Computed values

Formula  Space group  System  Theory  Remark  Result
cubic Ca-Ga compound CaGa₃  Pm-3m, cubic  -  r2SCAN  -  density of states within about 0.2 eV of the Fermi energy 0.379 states/eV per atom; mean magnitude of the group velocity on the Fermi surface 10.31 10⁵ m/s; isotropically averaged Drude plasma energy 7.692 eV; direction-averaged ρλ 9.297 10⁻¹⁶ Ω m²
Mn2Ge  P63/mmc  -1% biaxial strain in the (0001) plane  LDA  -  density of states within about 0.2 eV of the Fermi energy 1.052 states/eV per atom; spin polarization near EF -26.00 %; maximum local spin moment 2.526 μ_B
rhombohedral Au-In-Sn compound Au₂InSn  R3m, rhombohedral  -  r2SCAN  -  density of states within about 0.2 eV of the Fermi energy 0.381 states/eV per atom; isotropically averaged Drude plasma energy 7.274 eV; ωp (basal plane) 7.365 eV; bare c-axis plasma frequency ωp,c 7.087 eV; direction-averaged ρλ 10.80 10⁻¹⁶ Ω m²; in-plane ρλ product 10.54 10⁻¹⁶ Ω m²
ThCr2Si2-type SrCo2Si2  I4/mmm  -0.5% biaxial strain in the (001) plane  PBEsol  -  density of states within about 0.2 eV of the Fermi energy 0.415 states/eV per atom; ΔE vs. the undeformed cell 0.483 meV atom⁻¹; mean in-plane normal stress in the tension-positive convention -1.078 GPa
MgIrGa  I4mm  -  BLYP  -  density of states within about 0.2 eV of the Fermi energy 0.465 states/eV per atom; mean magnitude of the group velocity on the Fermi surface 3.509 10⁵ m/s
Ba2BiO6  Fm-3m  -  r2SCAN+rVV10  doubtful: a missing or small moment may come from starting with too little spin, or none  density of states within about 0.2 eV of the Fermi energy 1.314 states/eV per atom
trigonal Ni-Au-Sn compound Ni₂AuSn₂  P3m1, trigonal  -  PBEsol  -  density of states within about 0.2 eV of the Fermi energy 0.407 states/eV per atom; GH 43.70 GPa; VRH Young's modulus 118.3 GPa; C11 193.9 GPa; C12 118.3 GPa; C13 87.23 GPa
WCuNi2  I-4m2  -  PBEsol  -  density of states within about 0.2 eV of the Fermi energy 0.931 states/eV per atom; mean magnitude of the group velocity on the Fermi surface 2.181 10⁵ m/s; GH 69.64 GPa; VRH Young's modulus 191.4 GPa; C11 324.0 GPa; C12 217.1 GPa
Ba4AuZn  P4/mmm  -  optPBE-vdW  -  density of states within about 0.2 eV of the Fermi energy 1.151 states/eV per atom
tetragonal Rh-Cu compound Rh₂Cu₃  I4/mmm, tetragonal  -  r2SCAN+rVV10  -  density of states within about 0.2 eV of the Fermi energy 0.858 states/eV per atom; spin polarization near EF -45.56 %; maximum local spin moment 0.764 μ_B
Heusler NbRu₂Al  -  [001] axis strained uniaxially by +1.6%  WC  -  density of states within about 0.2 eV of the Fermi energy 0.076 states/eV per atom
tetragonal BaAuSiGe₂  I4mm, tetragonal  -  r2SCAN  -  density of states within about 0.2 eV of the Fermi energy 0.228 states/eV per atom; isotropically averaged Drude plasma energy 4.951 eV; ωp (basal plane) 5.791 eV; bare c-axis plasma frequency ωp,c 2.540 eV; direction-averaged ρλ 19.56 10⁻¹⁶ Ω m²; in-plane ρλ product 14.80 10⁻¹⁶ Ω m²